Relaxed structures from a DFT study of interstitial H near the interface of Al2O3 on Si(001)

They can include metastable forms and reference structures, such as a clean host or a free molecule. Learned potentials proposed many of the starting structures, and made any amorphous part.

A periodic cell (Al54H5O93Si104, charge +1), relaxed in HSE06:
256
Lattice="10.8885 0 0 0 10.8885 0 0.0498 0.3116 31.9149" pbc="T T T"
O 1.436 4.228 0.077
O 4.023 7.086 0.126
Si 8.371 2.576 0.547
Si 0.228 5.285 0.536
Si 5.101 5.919 0.53
Si 6.003 10.419 0.498
Si 10.694 0.45 0.675
Si 2.551 3.176 0.711
Si 3.029 8.244 0.722
Si 7.733 8.758 0.652
Si 6.868 1.329 1.836
Si 1.378 6.948 1.813
Si 6.797 6.969 1.843
Si 9.557 4.159 1.882
Si 9.496 9.696 1.878
Si 1.423 1.544 1.973
Si 4.108 4.331 1.977
Si 4.307 9.671 1.998
Si 5.518 2.831 3.143
Si 2.842 0.148 3.232
Si 8.199 5.586 3.161
Si 0.033 8.31 3.167
Si 8.21 0.13 3.339
Si 10.891 2.853 3.326
Si 2.712 5.65 3.306
Si 5.54 8.264 3.37
Si 6.856 4.207 4.537
Si 1.421 9.664 4.542
Si 4.16 1.532 4.59
Si 1.388 4.24 4.637
Si 9.56 6.952 4.552
Si 9.565 1.49 4.677
Si 4.108 6.949 4.666
Si 6.887 9.637 4.695
Si 0.078 0.117 5.949
Si 5.495 5.551 5.938
Si 5.499 0.154 5.972
Si 2.777 2.869 5.955
Si 8.194 2.88 5.966
Si 0.027 5.609 5.957
Si 2.752 8.328 5.968
Si 8.251 8.276 5.999
Si 1.423 1.488 7.313
Si 6.852 1.515 7.341
Si 4.139 4.219 7.314
Si 9.571 4.229 7.315
Si 6.856 6.91 7.316
Si 1.407 6.955 7.325
Si 4.128 9.672 7.318
Si 9.616 9.659 7.322
Si 2.781 0.135 8.677
Si 8.246 0.138 8.662
Si 0.048 2.854 8.662
Si 5.484 2.877 8.687
Si 2.787 5.584 8.666
Si 8.215 5.563 8.681
Si 0.066 8.317 8.688
Si 5.493 8.292 8.662
Si 4.129 1.501 10.022
Si 1.418 4.215 10.011
Si 4.152 6.929 10.048
Si 9.59 6.941 10.006
Si 6.873 9.665 10.003
Si 9.574 1.504 10.054
Si 6.857 4.222 10.053
Si 1.436 9.654 10.051
Si 5.522 0.153 11.343
Si 0.063 5.594 11.35
Si 0.102 0.174 11.401
Si 2.757 2.84 11.374
Si 8.198 2.86 11.42
Si 5.548 5.604 11.43
Si 8.182 8.249 11.363
Si 2.785 8.278 11.404
Si 9.77 9.441 12.581
Si 4.184 4.159 12.681
Si 9.55 4.292 12.695
Si 4.188 9.678 12.665
Si 1.422 1.523 12.817
Si 6.804 1.508 12.787
Si 1.442 6.875 12.755
Si 6.907 6.953 12.861
H 8.905 10.192 13.744
Si 10.845 2.949 14.047
Si 2.857 5.485 14.014
Si 5.528 8.424 14.099
Si 2.872 10.992 14.053
Si 5.448 2.862 14.176
Si 8.282 5.562 14.22
Si 0.073 8.194 14.155
Si 7.947 0.351 14.471
Si 4.153 6.972 15.262
Si 1.445 9.679 15.341
Si 1.436 4.192 15.364
Si 6.827 4.206 15.534
Si 4.08 1.483 15.565
Si 9.507 1.732 15.574
Si 9.594 6.943 15.668
Si 6.687 9.689 15.779
Si 0.438 0.583 16.406
Si 2.126 2.279 16.573
Si 5.701 5.921 16.648
Si 2.671 8.145 16.61
Si 0.514 5.811 16.758
Si 7.989 8.124 17.027
Si 5.554 0.471 17.136
Si 7.923 2.76 17.081
O 1.561 7.03 17.118
O 6.873 6.928 17.249
O 6.942 1.406 17.516
H 0.122 0.259 17.822
H 4.943 5.365 17.784
O 3.588 8.716 17.79
O 2.164 2.349 18.227
O 0.435 5.052 18.199
O 8.542 8.772 18.382
O 8.268 3.376 18.497
O 5.165 0.408 18.754
Al 1.602 0.862 19.314
Al 1.036 3.637 19.265
O 1.483 10.043 19.278
Al 7.012 0.893 19.446
Al 3.731 8.267 19.454
O 8.769 0.617 19.616
O 2.476 4.666 19.622
O 5.432 7.617 19.599
O 0.323 2.055 19.677
O 5.383 4.717 19.834
Al 1.149 6.053 19.776
O 7.904 5.622 19.878
Al 8.641 9.635 19.941
O 2.238 7.482 19.985
Al 6.242 6.157 20.065
O 10.685 7.214 20.105
Al 7.63 3.788 20.184
O 6.572 2.312 20.326
O 6.898 10.153 20.29
Al 4.42 0.213 20.445
Al 0.851 8.792 20.361
O 2.88 1.063 20.527
Al 9.822 1.602 20.644
Al 3.886 4.433 20.602
O 0.237 4.688 20.567
Al 9.119 6.629 20.723
O 4.279 9.402 20.694
O 10.167 9.638 20.807
Al 6.021 8.712 20.979
O 8.081 8.114 21.088
O 9.064 3.13 21.176
O 4.126 3.036 21.646
O 6.1 6.639 21.797
O 5.24 0.733 21.924
O 10.62 0.932 22.044
O 3.405 5.508 22.021
Al 2.787 1.932 22.072
Al 5.846 2.506 22.082
O 6.927 4.067 22.059
O 1.375 9.213 22.115
Al 10.448 4.432 22.162
O 9.085 5.686 22.245
O 1.512 3.148 22.37
Al 10.638 10.038 22.524
O 6.219 9.149 22.738
Al 4.654 6.475 22.77
O 7.364 1.679 22.914
Al 8.203 8.452 22.896
Al 6.669 10.939 22.925
Al 8.326 3.126 22.983
Al 2.173 4.659 22.996
O 0.72 5.619 23.054
Al 7.226 5.58 23.115
O 9.994 8.31 23.185
O 2.159 0.912 23.338
O 3.983 7.973 23.267
O 8.352 10.225 23.25
Al 2.427 8.777 23.415
Al 0.412 1.791 23.536
O 10.07 3.163 23.454
O 5.295 2.735 23.974
O 5.49 5.567 23.99
Al 10.904 7 23.956
O 7.652 7.156 23.963
O 10.737 10.836 24.245
O 7.959 4.354 24.314
Al 4.98 9.187 24.283
O 2.99 4.138 24.442
O 5.738 10.833 24.505
O 1.467 7.85 24.579
Al 4.754 4.206 24.716
O 3.208 9.778 24.705
Al 9.128 10.487 24.842
Al 2.159 0.449 25.092
Al 5.087 1.429 25.098
O 1.049 2.054 25.31
O 10.267 6.152 25.361
Al 8.879 5.068 25.598
O 5.708 8.296 25.648
O 3.457 1.578 25.691
Al 7.397 7.686 25.656
O 8.553 9.049 25.694
Al 2.332 3.151 25.861
O 8.547 0.601 26.193
Al 1.998 8.435 26.209
O 7.731 6.104 26.444
O 1.449 10.221 26.437
O 4.503 4.347 26.488
O 5.882 2.017 26.573
O 1.857 4.895 26.594
O 9.874 4.227 26.817
O 3.471 7.439 26.759
Al 0.282 5.744 26.926
Al 3.407 5.706 27.069
Al 7.358 1.369 27.193
O 0.8 7.518 27.187
Al 5.193 8.115 27.422
Al 8.232 9.76 27.357
O 2.763 2.883 27.727
Al 4.74 2.868 27.689
O 7.257 8.289 27.667
Al 0.42 10.863 27.746
O 9.944 9.729 27.944
Al 9.678 2.984 28
O 7.97 2.648 28.183
Al 7.624 6.591 28.169
O 7.059 10.885 28.227
O 10.627 1.525 28.333
O 5.664 6.546 28.262
O 4.695 9.424 28.388
O 9.44 6.893 28.54
Al 10.641 8.14 28.481
O 0.515 5.231 28.687
O 4.444 1.356 28.79
Al 1.915 4.201 28.821
O 3.331 5.278 28.843
O 1.806 10.951 28.937
Al 2.716 1.549 28.952
O 5.616 3.781 28.962
Al 5.463 10.751 29.129
O 7.97 5.228 29.292
Al 5.014 5.403 29.415
Al 7.299 3.641 29.536
Al 9.82 5.413 29.623
O 9.909 3.514 29.687
O 1.658 2.713 29.873
O 0.559 8.608 29.877
Al 10.872 2.084 30.167
Al 1.408 9.952 30.377
O 5.711 10.905 30.849
O 0.41 0.45 31.036
O 5.525 5.567 31.034
O 7.54 3.171 31.163
O 10.295 6.006 31.179
H 8.205 8.686 31.188
H 3.397 2.85 31.544
O 2.603 9.608 31.52
O 9.789 1.99 31.891

A periodic cell (Al54H5O93Si104, net moment 1 μB), relaxed in HSE06:
256
Lattice="10.8885 0 0 0 10.8885 0 0.0498 0.3116 31.9149" pbc="T T T"
O 1.439 4.231 0.079
O 4.028 7.089 0.128
Si 0.231 5.289 0.54
Si 5.105 5.921 0.535
Si 6.007 10.424 0.504
Si 8.375 2.579 0.553
Si 10.7 0.454 0.683
Si 2.555 3.182 0.719
Si 3.034 8.246 0.728
Si 7.738 8.765 0.662
Si 6.873 1.334 1.844
Si 1.381 6.953 1.821
Si 6.802 6.974 1.85
Si 9.561 4.165 1.888
Si 9.5 9.704 1.891
Si 1.429 1.55 1.981
Si 4.112 4.337 1.986
Si 4.31 9.675 2.003
Si 2.848 0.155 3.243
Si 5.525 2.837 3.155
Si 8.205 5.593 3.171
Si 0.039 8.317 3.18
Si 0.009 2.861 3.334
Si 2.716 5.657 3.316
Si 8.214 0.139 3.352
Si 5.545 8.271 3.378
Si 6.864 4.215 4.549
Si 4.167 1.538 4.603
Si 1.393 4.247 4.65
Si 9.565 6.959 4.566
Si 1.427 9.672 4.556
Si 9.572 1.502 4.688
Si 4.113 6.958 4.677
Si 6.89 9.643 4.709
Si 5.503 5.562 5.949
Si 0.083 0.129 5.963
Si 5.503 0.16 5.991
Si 2.785 2.877 5.969
Si 8.205 2.892 5.982
Si 0.033 5.616 5.974
Si 2.76 8.338 5.983
Si 8.257 8.285 6.016
Si 1.427 1.499 7.329
Si 4.151 4.227 7.325
Si 9.576 4.244 7.34
Si 6.861 6.919 7.336
Si 1.413 6.966 7.341
Si 4.128 9.683 7.343
Si 9.623 9.67 7.339
Si 6.869 1.519 7.353
Si 2.77 0.143 8.703
Si 8.256 0.146 8.688
Si 0.053 2.862 8.684
Si 5.505 2.887 8.694
Si 2.797 5.593 8.677
Si 8.226 5.585 8.711
Si 0.075 8.33 8.706
Si 5.501 8.305 8.682
Si 4.145 1.513 10.017
Si 1.424 4.234 10.024
Si 9.585 6.983 10.036
Si 6.885 9.668 10.031
Si 9.594 1.505 10.086
Si 6.876 4.223 10.075
Si 4.157 6.938 10.064
Si 1.416 9.676 10.089
Si 5.539 0.183 11.348
Si 2.786 2.858 11.367
Si 0.064 5.621 11.354
Si 5.561 5.611 11.44
Si 2.785 8.293 11.414
Si 8.229 8.312 11.422
Si 0.054 0.138 11.472
Si 8.206 2.848 11.45
Si 4.197 4.173 12.697
Si 9.583 4.29 12.701
Si 4.22 9.678 12.659
Si 1.481 1.496 12.78
Si 6.851 1.463 12.833
Si 1.408 6.929 12.771
Si 9.549 9.655 12.833
Si 6.934 6.958 12.853
Si 0.089 2.964 13.994
Si 2.863 5.538 13.998
Si 5.558 8.421 14.092
Si 2.899 10.976 14.052
Si 5.482 2.856 14.173
Si 8.301 5.561 14.229
Si 10.9 8.264 14.155
Si 8.159 10.976 14.244
H 8.472 2.81 14.525
Si 4.153 7.011 15.259
Si 1.428 9.704 15.343
Si 9.359 1.804 15.362
Si 1.486 4.228 15.365
Si 6.837 4.213 15.549
Si 4.109 1.476 15.554
Si 9.602 6.954 15.678
Si 6.775 9.684 15.718
Si 0.44 0.685 16.295
Si 2.161 2.308 16.546
Si 5.682 5.927 16.639
Si 2.658 8.172 16.611
Si 0.52 5.827 16.75
Si 7.973 8.106 17.03
Si 5.596 0.44 17.097
Si 7.935 2.749 17.09
O 1.567 7.043 17.136
O 6.854 6.915 17.288
O 6.958 1.39 17.529
H 10.888 0.445 17.703
H 4.892 5.387 17.764
O 3.574 8.737 17.8
O 2.157 2.351 18.21
O 0.442 5.059 18.197
O 8.513 8.758 18.397
O 8.28 3.337 18.524
O 5.189 0.374 18.73
Al 1.045 3.634 19.243
O 1.416 10.054 19.246
Al 1.593 0.864 19.277
Al 7.013 0.889 19.421
Al 3.728 8.259 19.449
O 8.769 0.606 19.619
O 2.485 4.664 19.611
O 5.421 7.608 19.608
O 0.329 2.06 19.68
O 5.4 4.696 19.834
Al 1.146 6.051 19.755
O 7.906 5.609 19.875
Al 8.632 9.633 19.938
Al 6.246 6.149 20.044
O 2.229 7.486 19.984
O 10.678 7.206 20.097
Al 7.618 3.774 20.178
O 6.567 2.292 20.332
Al 0.833 8.791 20.34
O 6.894 10.161 20.32
Al 4.434 0.205 20.412
O 2.883 1.042 20.494
Al 9.823 1.6 20.632
Al 3.892 4.419 20.587
O 0.254 4.679 20.567
Al 9.111 6.628 20.709
O 4.273 9.398 20.689
O 10.149 9.618 20.819
Al 6.015 8.708 20.975
O 8.066 8.102 21.089
O 9.062 3.127 21.181
O 4.121 3.023 21.635
O 6.101 6.612 21.792
O 5.216 0.724 21.924
O 10.612 0.925 22.039
O 3.404 5.489 22.014
Al 2.799 1.894 22.051
Al 5.84 2.491 22.075
O 6.923 4.05 22.062
Al 10.428 4.426 22.143
O 1.37 9.206 22.103
O 9.08 5.687 22.238
O 1.52 3.109 22.377
Al 10.637 10.03 22.518
O 6.205 9.133 22.739
Al 4.65 6.46 22.758
O 7.355 1.664 22.917
Al 8.204 8.438 22.89
Al 6.657 10.923 22.909
Al 8.321 3.111 22.98
Al 2.168 4.633 22.98
O 0.715 5.595 23.051
Al 7.222 5.571 23.102
O 9.991 8.298 23.187
O 2.166 0.88 23.326
O 3.976 7.959 23.26
O 8.34 10.21 23.253
O 10.067 3.159 23.448
Al 2.42 8.763 23.401
Al 0.423 1.796 23.51
Al 10.902 6.982 23.943
O 5.288 2.727 23.971
O 5.484 5.562 23.989
O 7.649 7.145 23.96
O 10.738 10.82 24.241
O 7.956 4.346 24.31
Al 4.975 9.17 24.276
O 2.985 4.135 24.439
O 5.723 10.82 24.497
O 1.464 7.832 24.566
Al 4.749 4.199 24.708
O 3.193 9.746 24.718
Al 9.126 10.475 24.835
Al 2.146 0.437 25.082
Al 5.081 1.418 25.091
O 1.049 2.048 25.291
O 10.267 6.142 25.356
Al 8.878 5.059 25.592
Al 7.397 7.677 25.649
O 5.708 8.288 25.647
O 3.45 1.563 25.684
O 8.553 9.039 25.696
Al 2.332 3.139 25.85
O 8.542 0.591 26.189
Al 2.005 8.436 26.187
O 7.733 6.098 26.442
O 1.442 10.219 26.437
O 4.504 4.339 26.484
O 5.878 2.007 26.569
O 1.857 4.885 26.596
O 9.873 4.219 26.812
O 3.473 7.431 26.755
Al 0.283 5.742 26.918
Al 3.41 5.699 27.063
Al 7.356 1.363 27.189
O 0.804 7.516 27.174
Al 5.194 8.109 27.42
Al 8.231 9.754 27.354
O 2.765 2.874 27.72
Al 4.741 2.864 27.687
O 7.256 8.285 27.669
Al 0.419 10.858 27.749
O 9.941 9.724 27.942
Al 9.677 2.978 27.999
O 7.968 2.643 28.18
Al 7.626 6.588 28.166
O 7.059 10.881 28.225
O 10.624 1.52 28.333
O 5.664 6.54 28.26
O 4.699 9.42 28.388
O 9.443 6.891 28.535
Al 10.646 8.136 28.47
O 0.515 5.231 28.681
O 4.445 1.352 28.79
Al 1.914 4.197 28.808
O 3.333 5.271 28.837
O 1.808 10.95 28.937
Al 2.716 1.546 28.951
O 5.619 3.778 28.959
Al 5.464 10.746 29.133
O 7.973 5.225 29.29
Al 5.014 5.399 29.416
Al 7.302 3.638 29.536
Al 9.824 5.413 29.622
O 9.909 3.513 29.682
O 1.656 2.713 29.864
O 0.564 8.61 29.864
Al 10.871 2.085 30.173
Al 1.409 9.952 30.38
O 5.716 10.905 30.851
O 0.414 0.45 31.039
O 5.523 5.568 31.034
O 7.547 3.171 31.161
O 10.303 6.005 31.175
H 8.213 8.697 31.197
H 3.397 2.859 31.546
O 2.607 9.602 31.517
O 9.796 1.995 31.889
